DFT results

At the r²SCAN level, TlCuZrS3 [Cmcm, orthorhombic] shows a calculated bandgap of 0.89 eV.
According to r²SCAN, TlPO4 [Cmcm, orthorhombic] has a calculated bandgap of 1.43 eV.